With DD-r2SCAN, we obtain for interstitial Rh in zinc-blende GaAs in F-43m (in its lowest form at each charge) a relaxation volume (charge state -1, electron reservoir at the VBM) of 11.1 Å3, a ΔV_rel (q = -1, E_F = E_C) of -7.1 Å3, a rate of change of the formation energy with equibiaxial tensile strain in (001), charge -1, Fermi level at the top of the valence band of -60 meV/%, a strain sensitivity of the defect formation energy under [110] uniaxial tensile stress, signed minimum over orientations (q = -1, Fermi level at VBM) of -32 meV/% and a formation energy change per unit tensile strain under [110] uniaxial stress, highest value over orientations, q = -1, E_F at the valence band maximum of -27 meV/%.
Calculations on C at a vacancy trap on the Ru sublattice of Ru2Al3 in I4/mmm, no. 139 (4 Ru and 1 Al neighbouring C, after migration of one Al from its own sublattice to that of Ru) with r2SCAN (remark: rough, from a coarse k-mesh) yield a trace of the relaxation volume tensor of 1.1 Å3.